Relaxed structures from a DFT study of these cases, among others:
- the reaction HF(g) → HF(surface, split or whole) on AlN(10-10), with one NH2 on each top Al and one H on each top N, after adsorbing 1.1 HF per nm²
- the removal of one surface atom as NH3(g) on AlN(10-10), with one NH2 on each top Al and one H on each top N, after adsorbing 1.1 HF per nm²
- the reaction HF(g) → HF(surface, split or whole) on AlN(10-10), with one NH2 on each top Al and one H on each top N, after adsorbing 2.2 HF per nm²
- the removal of one surface atom as NH3(g) on AlN(10-10), with one NH2 on each top Al and one H on each top N, after adsorbing 2.2 HF per nm²
- the reaction HF(g) → HF(surface, split or whole) on AlN(10-10), with one NH2 on each top Al and one H on each top N, after adsorbing 4.3 HF per nm²
- the removal of one surface atom as AlF3(g) on AlN(10-10), with one NH2 on each top Al and one H on each top N, after adsorbing 4.3 HF per nm²
- the removal of one surface atom as NH3(g) on AlN(10-10), with one NH2 on each top Al and one H on each top N, after adsorbing 4.3 HF per nm²
- the reaction HF(g) → HF(surface, split or whole) on AlN(10-10), with one NH2 on each top Al and one H on each top N, after adsorbing 6.5 HF per nm²

They can include metastable forms and reference structures, such as a clean host or a free molecule. Learned potentials proposed many of the starting structures, and made any amorphous part.

The surface at one coverage (Al48FH37N60), relaxed in r2SCAN+rVV10 with the first 72 atoms held:
146
Lattice="10.556 0 0 -4.6852 8.7729 0 0 0 34" pbc="T T F"
H 1.182 0.505 2
H 3.919 1.971 2
H 6.657 3.428 2
H -1.161 4.895 2
H 1.577 6.352 2
H 4.315 7.818 2
H 2.739 0.37 2.476
H 5.476 1.83 2.475
H 8.215 3.294 2.476
H 0.396 4.754 2.475
H 3.135 6.218 2.476
H 5.872 7.679 2.476
N 1.778 0.233 2.77
N 4.515 1.695 2.77
N 7.253 3.156 2.77
N -0.566 4.62 2.77
N 2.173 6.081 2.771
N 4.91 7.544 2.77
H 8.093 1.277 3.665
H 0.274 2.738 3.665
H 3.012 4.201 3.665
H 5.75 5.662 3.665
H -2.068 7.125 3.665
H 0.67 8.586 3.665
Al 1.391 0.721 4.49
Al 4.128 2.183 4.49
Al 6.866 3.645 4.49
Al -0.952 5.107 4.49
Al 1.786 6.569 4.49
Al 4.524 8.031 4.49
N 8.298 0.921 4.607
N 0.48 2.384 4.607
N 3.218 3.846 4.607
N 5.956 5.308 4.607
N -1.863 6.77 4.607
N 0.875 8.232 4.607
N 3.023 0.95 5.423
N 5.761 2.412 5.423
N -2.057 3.875 5.423
N 0.681 5.337 5.423
N 3.418 6.799 5.423
N -4.4 8.261 5.423
Al 6.633 0.752 5.457
Al 9.371 2.214 5.457
Al 1.553 3.676 5.457
Al 4.29 5.138 5.457
Al 7.028 6.6 5.457
Al -0.79 8.062 5.457
Al 0.003 0.001 7.213
N 6.924 0.212 7.232
Al 2.741 1.463 7.213
N -0.894 1.674 7.232
Al 5.479 2.925 7.213
N 1.843 3.136 7.232
Al -2.339 4.387 7.213
N 4.581 4.598 7.232
Al 0.398 5.849 7.213
N -3.237 6.06 7.232
Al 3.136 7.311 7.213
N -0.499 7.522 7.232
Al 5.278 0.001 8.131
N 1.648 0.213 8.116
Al 8.016 1.463 8.131
N 4.386 1.676 8.116
Al 0.198 2.925 8.131
N 7.124 3.138 8.116
Al 2.936 4.387 8.131
N -0.694 4.6 8.116
Al 5.673 5.849 8.131
N 2.043 6.062 8.116
Al -2.145 7.311 8.131
N 4.781 7.524 8.116
Al 1.373 0.731 9.907
N 8.293 0.945 9.918
Al 4.107 2.197 9.907
N 0.477 2.405 9.919
Al 6.845 3.657 9.908
N 3.212 3.869 9.921
Al -0.973 5.118 9.905
N 5.95 5.33 9.922
Al 1.766 6.579 9.905
N -1.869 6.792 9.922
Al 4.505 8.043 9.903
N 0.869 8.253 9.919
Al 6.643 0.734 10.811
N 3.02 0.946 10.807
Al -1.167 2.195 10.817
N 5.751 2.409 10.812
Al 1.568 3.652 10.828
N -2.065 3.868 10.808
Al 4.305 5.114 10.827
N 0.673 5.328 10.8
Al -3.513 6.576 10.827
N 3.416 6.793 10.799
Al -0.778 8.042 10.824
N -4.406 8.252 10.804
Al 0 0.023 12.579
N 6.923 0.219 12.598
Al 2.731 1.481 12.588
N -0.894 1.674 12.605
Al 5.462 2.95 12.593
N 1.843 3.13 12.617
Al -2.349 4.407 12.589
N 4.573 4.597 12.62
Al 0.38 5.87 12.574
N 7.315 6.058 12.62
Al 3.126 7.338 12.569
N -0.507 7.525 12.614
N 1.667 0.188 13.427
N 4.401 1.653 13.447
N 7.138 3.111 13.441
N -0.676 4.573 13.429
N 2.053 6.054 13.396
N 4.79 7.516 13.431
Al 8.021 1.451 13.484
Al 0.611 8.738 13.535
Al 0.212 2.894 13.562
Al 2.921 4.378 13.555
Al 5.677 5.827 13.553
Al -2.142 7.288 13.554
H 1.419 0.594 14.346
H 1.857 6.427 14.332
H 4.245 1.924 14.424
H 6.953 3.487 14.382
H -0.834 4.944 14.374
H 4.612 7.835 14.387
F 8.224 0.957 15.091
N 0.409 2.222 15.248
N 2.988 4.059 15.328
N 5.908 5.243 15.267
N -1.875 6.716 15.269
N 0.877 8.23 15.26
H 5.106 4.716 15.606
H -2.458 5.962 15.611
H -0.415 1.874 15.724
H 0.393 7.459 15.699
H 3.179 3.193 15.826
H 1.661 8.54 15.816
H 0.956 2.787 15.886
H 2.872 4.805 15.998
H 6.172 5.889 16
H -1.724 7.358 16.035
H 4.083 0.618 16.291
H 2.463 0.969 16.414
N 3.398 1.294 16.637
H 3.477 1.327 17.646

The surface at one coverage (Al48F2H38N60), relaxed in r2SCAN+rVV10 with the first 72 atoms held:
148
Lattice="10.556 0 0 -4.6852 8.7729 0 0 0 34" pbc="T T F"
H 1.182 0.505 2
H 3.919 1.971 2
H 6.657 3.428 2
H -1.161 4.895 2
H 1.577 6.352 2
H 4.315 7.818 2
H 2.739 0.37 2.476
H 5.476 1.83 2.475
H 8.215 3.294 2.476
H 0.396 4.754 2.475
H 3.135 6.218 2.476
H 5.872 7.679 2.476
N 1.778 0.233 2.77
N 4.515 1.695 2.77
N 7.253 3.156 2.77
N -0.566 4.62 2.77
N 2.173 6.081 2.771
N 4.91 7.544 2.77
H 8.093 1.277 3.665
H 0.274 2.738 3.665
H 3.012 4.201 3.665
H 5.75 5.662 3.665
H -2.068 7.125 3.665
H 0.67 8.586 3.665
Al 1.391 0.721 4.49
Al 4.128 2.183 4.49
Al 6.866 3.645 4.49
Al -0.952 5.107 4.49
Al 1.786 6.569 4.49
Al 4.524 8.031 4.49
N 8.298 0.921 4.607
N 0.48 2.384 4.607
N 3.218 3.846 4.607
N 5.956 5.308 4.607
N -1.863 6.77 4.607
N 0.875 8.232 4.607
N 3.023 0.95 5.423
N 5.761 2.412 5.423
N -2.057 3.875 5.423
N 0.681 5.337 5.423
N 3.418 6.799 5.423
N -4.4 8.261 5.423
Al 6.633 0.752 5.457
Al 9.371 2.214 5.457
Al 1.553 3.676 5.457
Al 4.29 5.138 5.457
Al 7.028 6.6 5.457
Al -0.79 8.062 5.457
Al 0.003 0.001 7.213
N 6.924 0.212 7.232
Al 2.741 1.463 7.213
N -0.894 1.674 7.232
Al 5.479 2.925 7.213
N 1.843 3.136 7.232
Al -2.339 4.387 7.213
N 4.581 4.598 7.232
Al 0.398 5.849 7.213
N -3.237 6.06 7.232
Al 3.136 7.311 7.213
N -0.499 7.522 7.232
Al 5.278 0.001 8.131
N 1.648 0.213 8.116
Al 8.016 1.463 8.131
N 4.386 1.676 8.116
Al 0.198 2.925 8.131
N 7.124 3.138 8.116
Al 2.936 4.387 8.131
N -0.694 4.6 8.116
Al 5.673 5.849 8.131
N 2.043 6.062 8.116
Al -2.145 7.311 8.131
N 4.781 7.524 8.116
Al 1.373 0.732 9.908
N 8.293 0.945 9.917
Al 4.107 2.193 9.908
N 0.478 2.407 9.922
Al 6.844 3.658 9.905
N 3.21 3.866 9.922
Al -0.97 5.118 9.908
N 5.95 5.332 9.917
Al 1.765 6.579 9.908
N -1.864 6.793 9.922
Al 4.502 8.044 9.905
N 0.867 8.252 9.922
Al 6.644 0.732 10.811
N 3.019 0.942 10.807
Al -1.168 2.196 10.814
N 5.755 2.409 10.808
Al 1.568 3.652 10.836
N 8.489 3.868 10.805
Al 4.301 5.119 10.811
N 0.676 5.329 10.807
Al -3.511 6.582 10.814
N 3.412 6.796 10.808
Al -0.774 8.039 10.836
N 6.146 8.254 10.805
Al -0.002 0.028 12.582
N 6.924 0.218 12.597
Al 2.731 1.475 12.589
N 9.658 1.676 12.601
Al 5.458 2.948 12.586
N 1.843 3.129 12.631
Al -2.345 4.414 12.582
N 4.582 4.605 12.597
Al 0.388 5.861 12.589
N 7.315 6.063 12.601
Al 3.116 7.334 12.586
N -0.499 7.515 12.631
N 1.662 0.183 13.421
N 4.406 1.647 13.422
N 7.131 3.124 13.443
N -0.68 4.57 13.421
N 2.064 6.034 13.422
N 4.789 7.511 13.443
Al 8.019 1.454 13.476
Al 5.677 5.841 13.476
Al 0.202 2.9 13.563
Al 2.952 4.354 13.556
Al -2.141 7.286 13.563
Al 0.609 8.741 13.556
H 1.436 0.583 14.348
H -0.906 4.969 14.348
H 4.227 1.95 14.386
H 6.971 3.435 14.405
H 1.884 6.337 14.385
H 4.628 7.822 14.405
F 8.247 1.017 15.092
F 5.904 5.404 15.092
N 0.406 2.252 15.245
N -1.936 6.639 15.244
N 3.201 3.966 15.308
N 0.859 8.352 15.308
H -0.401 1.889 15.736
H 3.119 3.042 15.734
H -2.743 6.276 15.737
H 0.776 7.428 15.733
H 6.322 0.041 15.765
H 3.98 4.428 15.765
H 1.054 2.648 15.91
H -1.286 7.033 15.909
H 4.023 0.566 16.337
H 1.68 4.953 16.337
H 2.409 0.594 16.627
H 0.066 4.979 16.627
N 3.252 1.156 16.673
N 0.909 5.542 16.673
H 3.423 1.347 17.654
H 1.079 5.733 17.654

The surface at one coverage (Al48F4H40N60), relaxed in r2SCAN+rVV10 with the first 72 atoms held:
152
Lattice="10.556 0 0 -4.6852 8.7729 0 0 0 34" pbc="T T F"
H 1.182 0.505 2
H 3.919 1.971 2
H 6.657 3.428 2
H -1.161 4.895 2
H 1.577 6.352 2
H 4.315 7.818 2
H 2.739 0.37 2.476
H 5.476 1.83 2.475
H 8.215 3.294 2.476
H 0.396 4.754 2.475
H 3.135 6.218 2.476
H 5.872 7.679 2.476
N 1.778 0.233 2.77
N 4.515 1.695 2.77
N 7.253 3.156 2.77
N -0.566 4.62 2.77
N 2.173 6.081 2.771
N 4.91 7.544 2.77
H 8.093 1.277 3.665
H 0.274 2.738 3.665
H 3.012 4.201 3.665
H 5.75 5.662 3.665
H -2.068 7.125 3.665
H 0.67 8.586 3.665
Al 1.391 0.721 4.49
Al 4.128 2.183 4.49
Al 6.866 3.645 4.49
Al -0.952 5.107 4.49
Al 1.786 6.569 4.49
Al 4.524 8.031 4.49
N 8.298 0.921 4.607
N 0.48 2.384 4.607
N 3.218 3.846 4.607
N 5.956 5.308 4.607
N -1.863 6.77 4.607
N 0.875 8.232 4.607
N 3.023 0.95 5.423
N 5.761 2.412 5.423
N -2.057 3.875 5.423
N 0.681 5.337 5.423
N 3.418 6.799 5.423
N -4.4 8.261 5.423
Al 6.633 0.752 5.457
Al 9.371 2.214 5.457
Al 1.553 3.676 5.457
Al 4.29 5.138 5.457
Al 7.028 6.6 5.457
Al -0.79 8.062 5.457
Al 0.003 0.001 7.213
N 6.924 0.212 7.232
Al 2.741 1.463 7.213
N -0.894 1.674 7.232
Al 5.479 2.925 7.213
N 1.843 3.136 7.232
Al -2.339 4.387 7.213
N 4.581 4.598 7.232
Al 0.398 5.849 7.213
N -3.237 6.06 7.232
Al 3.136 7.311 7.213
N -0.499 7.522 7.232
Al 5.278 0.001 8.131
N 1.648 0.213 8.116
Al 8.016 1.463 8.131
N 4.386 1.676 8.116
Al 0.198 2.925 8.131
N 7.124 3.138 8.116
Al 2.936 4.387 8.131
N -0.694 4.6 8.116
Al 5.673 5.849 8.131
N 2.043 6.062 8.116
Al -2.145 7.311 8.131
N 4.781 7.524 8.116
Al 1.375 0.724 9.908
N 8.291 0.939 9.916
Al 4.109 2.197 9.909
N 0.483 2.403 9.915
Al 6.843 3.659 9.905
N 3.219 3.874 9.921
Al -0.975 5.122 9.904
N 5.955 5.332 9.919
Al 1.76 6.584 9.903
N -1.868 6.793 9.924
Al 4.505 8.038 9.905
N 0.86 8.256 9.925
Al 6.639 0.735 10.811
N 3.018 0.947 10.807
Al -1.166 2.189 10.797
N 5.751 2.415 10.821
Al 1.57 3.662 10.805
N -2.061 3.857 10.794
Al 4.319 5.126 10.832
N 0.67 5.335 10.808
Al -3.505 6.569 10.844
N 3.407 6.791 10.797
N -4.404 8.246 10.808
Al -0.786 8.037 10.852
N 6.928 0.212 12.594
Al 2.737 1.471 12.581
N -0.878 1.665 12.585
Al 5.465 2.987 12.6
N 1.854 3.136 12.596
Al -2.349 4.408 12.566
N 4.589 4.643 12.63
Al 0.345 5.894 12.582
N -3.224 6.037 12.617
Al 3.11 7.323 12.565
Al 5.868 8.772 12.583
N -0.529 7.543 12.652
N 1.654 0.227 13.445
N 4.399 1.677 13.441
N 7.154 3.1 13.429
N -0.679 4.553 13.406
N 2.03 6.042 13.431
N 4.742 7.511 13.435
Al 8.039 1.447 13.458
Al 0.208 2.912 13.471
Al 2.938 4.39 13.462
Al 0.61 8.764 13.532
Al 5.763 5.901 13.705
Al -2.232 7.265 13.735
H -0.873 4.951 14.339
H 1.439 0.573 14.385
H 4.231 1.893 14.426
H 6.98 3.415 14.387
H 1.853 6.409 14.373
H 4.602 7.894 14.374
F 6.76 6.942 14.903
F 8.363 1.034 15.073
F 0.477 2.521 15.09
F 5.598 4.834 15.078
N 3.053 3.94 15.337
N -1.34 6.801 15.272
N 1.137 8.401 15.276
H 6.74 0.005 15.497
H -0.365 6.976 15.46
H 2.899 2.951 15.607
H 4.001 4.192 15.634
H 2.388 4.501 15.916
H 0.525 8.719 16.017
H 3.151 0.233 16.102
H -1.85 6.638 16.129
H 10.095 0.806 16.472
N 2.963 1.169 16.468
H 6.133 8.117 16.507
H 1.294 6.546 16.637
H 1.997 1.096 16.813
H 0.307 5.25 16.769
N 1.256 5.57 16.932
N 0.119 0.197 17.042
H 3.549 1.271 17.291
H 1.417 5.534 17.931
H 5.445 8.722 17.858

The surface at one coverage (Al48F6H42N60), relaxed in r2SCAN+rVV10 with the first 72 atoms held:
156
Lattice="10.556 0 0 -4.6852 8.7729 0 0 0 34" pbc="T T F"
H 1.182 0.505 2
H 3.919 1.971 2
H 6.657 3.428 2
H -1.161 4.895 2
H 1.577 6.352 2
H 4.315 7.818 2
H 2.739 0.37 2.476
H 5.476 1.83 2.475
H 8.215 3.294 2.476
H 0.396 4.754 2.475
H 3.135 6.218 2.476
H 5.872 7.679 2.476
N 1.778 0.233 2.77
N 4.515 1.695 2.77
N 7.253 3.156 2.77
N -0.566 4.62 2.77
N 2.173 6.081 2.771
N 4.91 7.544 2.77
H 8.093 1.277 3.665
H 0.274 2.738 3.665
H 3.012 4.201 3.665
H 5.75 5.662 3.665
H -2.068 7.125 3.665
H 0.67 8.586 3.665
Al 1.391 0.721 4.49
Al 4.128 2.183 4.49
Al 6.866 3.645 4.49
Al -0.952 5.107 4.49
Al 1.786 6.569 4.49
Al 4.524 8.031 4.49
N 8.298 0.921 4.607
N 0.48 2.384 4.607
N 3.218 3.846 4.607
N 5.956 5.308 4.607
N -1.863 6.77 4.607
N 0.875 8.232 4.607
N 3.023 0.95 5.423
N 5.761 2.412 5.423
N -2.057 3.875 5.423
N 0.681 5.337 5.423
N 3.418 6.799 5.423
N -4.4 8.261 5.423
Al 6.633 0.752 5.457
Al 9.371 2.214 5.457
Al 1.553 3.676 5.457
Al 4.29 5.138 5.457
Al 7.028 6.6 5.457
Al -0.79 8.062 5.457
Al 0.003 0.001 7.213
N 6.924 0.212 7.232
Al 2.741 1.463 7.213
N -0.894 1.674 7.232
Al 5.479 2.925 7.213
N 1.843 3.136 7.232
Al -2.339 4.387 7.213
N 4.581 4.598 7.232
Al 0.398 5.849 7.213
N -3.237 6.06 7.232
Al 3.136 7.311 7.213
N -0.499 7.522 7.232
Al 5.278 0.001 8.131
N 1.648 0.213 8.116
Al 8.016 1.463 8.131
N 4.386 1.676 8.116
Al 0.198 2.925 8.131
N 7.124 3.138 8.116
Al 2.936 4.387 8.131
N -0.694 4.6 8.116
Al 5.673 5.849 8.131
N 2.043 6.062 8.116
Al -2.145 7.311 8.131
N 4.781 7.524 8.116
Al 1.373 0.732 9.909
N 8.291 0.942 9.92
Al 4.111 2.194 9.909
N 0.473 2.404 9.92
Al 6.849 3.656 9.909
N 3.211 3.866 9.92
Al -0.97 5.118 9.909
N 5.949 5.328 9.92
Al 1.768 6.58 9.909
N -1.87 6.79 9.92
Al 4.506 8.042 9.909
N 0.868 8.252 9.92
Al 6.644 0.73 10.816
N 3.02 0.946 10.808
Al 9.382 2.192 10.815
N 5.757 2.408 10.808
Al 1.563 3.654 10.815
N -2.061 3.87 10.808
Al 4.301 5.116 10.815
N 0.677 5.332 10.808
Al 7.039 6.578 10.815
N 3.415 6.794 10.808
Al -0.779 8.041 10.815
N -4.403 8.256 10.808
Al -0.006 0.018 12.596
N 6.913 0.203 12.608
Al 2.732 1.48 12.595
N 9.651 1.665 12.608
Al 5.47 2.942 12.596
N 1.833 3.127 12.608
Al -2.348 4.404 12.596
N 4.57 4.589 12.608
Al 0.39 5.867 12.596
N 7.308 6.051 12.608
Al 3.127 7.329 12.596
N -0.51 7.514 12.608
N 1.66 0.192 13.422
N 4.397 1.654 13.422
N 7.135 3.116 13.422
N -0.683 4.578 13.422
N 2.055 6.04 13.422
N 4.792 7.503 13.422
Al 8.006 1.449 13.497
Al 0.187 2.911 13.497
Al 2.925 4.374 13.497
Al 5.663 5.835 13.497
Al -2.155 7.298 13.497
Al 0.582 8.76 13.497
H 1.655 0.489 14.417
H 4.39 1.951 14.417
H 7.129 3.413 14.417
H -0.689 4.875 14.417
H 2.05 6.338 14.417
H 4.785 7.799 14.417
F 8.126 1.008 15.119
F 0.308 2.47 15.119
F 3.044 3.933 15.119
F 5.783 5.394 15.119
F -2.037 6.857 15.119
F 0.702 8.319 15.119
H 0.035 0.558 16.073
N 2.649 1.017 16.136
H 2.765 2.024 16.076
N 5.384 2.482 16.138
H 5.513 3.486 16.068
N 8.124 3.942 16.137
H -2.306 4.947 16.071
N 0.304 5.406 16.137
H 0.433 6.41 16.067
N 3.042 6.869 16.136
H 3.174 7.873 16.07
N 5.782 8.326 16.139
H 3.565 0.59 16.212
H 6.296 2.044 16.218
H -1.52 3.506 16.216
H 1.215 4.968 16.217
H 3.951 6.428 16.22
H -3.86 7.891 16.209
H 2.13 0.812 16.98
H 4.865 2.292 16.986
H 7.603 3.747 16.983
H -0.217 5.216 16.983
H 2.516 6.678 16.979
H 5.27 8.129 16.989

The surface at one coverage (Al48F8H44N60), relaxed in r2SCAN+rVV10 with the first 72 atoms held:
160
Lattice="10.556 0 0 -4.6852 8.7729 0 0 0 34" pbc="T T F"
H 1.182 0.505 2
H 3.919 1.971 2
H 6.657 3.428 2
H -1.161 4.895 2
H 1.577 6.352 2
H 4.315 7.818 2
H 2.739 0.37 2.476
H 5.476 1.83 2.475
H 8.215 3.294 2.476
H 0.396 4.754 2.475
H 3.135 6.218 2.476
H 5.872 7.679 2.476
N 1.778 0.233 2.77
N 4.515 1.695 2.77
N 7.253 3.156 2.77
N -0.566 4.62 2.77
N 2.173 6.081 2.771
N 4.91 7.544 2.77
H 8.093 1.277 3.665
H 0.274 2.738 3.665
H 3.012 4.201 3.665
H 5.75 5.662 3.665
H -2.068 7.125 3.665
H 0.67 8.586 3.665
Al 1.391 0.721 4.49
Al 4.128 2.183 4.49
Al 6.866 3.645 4.49
Al -0.952 5.107 4.49
Al 1.786 6.569 4.49
Al 4.524 8.031 4.49
N 8.298 0.921 4.607
N 0.48 2.384 4.607
N 3.218 3.846 4.607
N 5.956 5.308 4.607
N -1.863 6.77 4.607
N 0.875 8.232 4.607
N 3.023 0.95 5.423
N 5.761 2.412 5.423
N -2.057 3.875 5.423
N 0.681 5.337 5.423
N 3.418 6.799 5.423
N -4.4 8.261 5.423
Al 6.633 0.752 5.457
Al 9.371 2.214 5.457
Al 1.553 3.676 5.457
Al 4.29 5.138 5.457
Al 7.028 6.6 5.457
Al -0.79 8.062 5.457
Al 0.003 0.001 7.213
N 6.924 0.212 7.232
Al 2.741 1.463 7.213
N -0.894 1.674 7.232
Al 5.479 2.925 7.213
N 1.843 3.136 7.232
Al -2.339 4.387 7.213
N 4.581 4.598 7.232
Al 0.398 5.849 7.213
N -3.237 6.06 7.232
Al 3.136 7.311 7.213
N -0.499 7.522 7.232
Al 5.278 0.001 8.131
N 1.648 0.213 8.116
Al 8.016 1.463 8.131
N 4.386 1.676 8.116
Al 0.198 2.925 8.131
N 7.124 3.138 8.116
Al 2.936 4.387 8.131
N -0.694 4.6 8.116
Al 5.673 5.849 8.131
N 2.043 6.062 8.116
Al -2.145 7.311 8.131
N 4.781 7.524 8.116
Al 1.373 0.731 9.91
N 8.298 0.944 9.916
Al 4.113 2.194 9.916
N 0.471 2.401 9.916
Al 6.842 3.653 9.912
N 3.214 3.869 9.922
Al -0.97 5.117 9.91
N 5.955 5.331 9.916
Al 1.77 6.58 9.916
N -1.872 6.787 9.916
Al 4.5 8.039 9.912
N 0.871 8.255 9.922
Al 6.646 0.745 10.793
N 3.017 0.945 10.801
Al -1.17 2.192 10.819
N 5.756 2.41 10.823
Al 1.556 3.663 10.792
N 8.49 3.864 10.808
Al 4.303 5.131 10.793
N 0.675 5.331 10.801
Al -3.513 6.578 10.819
N 3.413 6.797 10.824
Al -0.786 8.049 10.792
N 6.148 8.251 10.808
Al -0.005 0.011 12.588
N 7.035 0.236 12.565
Al 2.79 1.459 12.615
N 9.666 1.664 12.62
Al 5.457 2.887 12.648
N 1.767 3.056 12.566
Al -2.347 4.397 12.587
N 4.693 4.622 12.565
Al 0.448 5.845 12.615
N 7.323 6.05 12.619
Al 3.114 7.273 12.648
N -0.576 7.443 12.566
H 6.141 0.276 13.066
H 2.232 3.83 13.055
H 3.798 4.662 13.066
H -0.111 8.216 13.055
N 1.663 0.184 13.397
N 4.4 1.645 13.426
N -0.679 4.57 13.397
N 2.057 6.031 13.426
Al 8.048 1.474 13.522
Al 0.17 2.908 13.538
N 7.148 3.114 13.461
Al 5.706 5.861 13.522
Al -2.173 7.294 13.538
N 4.806 7.5 13.461
H 1.53 0.433 14.381
H 4.321 1.633 14.441
H 7.059 3.433 14.432
H -0.813 4.819 14.381
H 1.978 6.02 14.441
H 4.717 7.819 14.432
F 8.231 0.944 15.116
F 5.889 5.331 15.116
N 0.436 2.483 15.346
N -1.908 6.868 15.346
H 0.112 1.53 15.532
H 1.436 2.396 15.535
H -2.234 5.916 15.531
H -0.908 6.779 15.535
F -1.868 3.917 15.903
F -4.21 8.305 15.904
F 2.819 0.708 16.111
F 0.475 5.095 16.112
Al -0.36 3.699 16.813
Al -2.702 8.086 16.813
H 8.775 1.562 16.911
H 6.431 5.949 16.912
H 2.151 3.707 17.53
H -0.191 8.091 17.527
N 9.404 1.955 17.61
N 7.062 6.341 17.611
H -0.47 1.229 17.842
H -2.812 5.615 17.842
N 1.347 3.233 17.928
N -0.995 7.619 17.926
H 1.569 2.234 17.994
H -0.774 6.62 17.995
F 1.377 0.249 18.21
F -0.967 4.635 18.21
H 8.863 2.164 18.441
H 6.521 6.551 18.443
H 1.222 3.593 18.868
H -1.117 7.981 18.866
